When the point defect N_S in Mg₅SeS₄ (space group I4/mmm) (site 4e at 0 0 0.3) is calculated with r2SCAN with HSE06 band edges, the charge-state transition level (0/-1) referenced to the VBM is 0.69 eV and the charge-state transition level (0/-1) under the CBM is 2.82 eV.